Computed values

Hf4S (#194) was studied in r2SCAN+rVV10, where its magnetization M equals 0.00 Bohr magnetons per atom.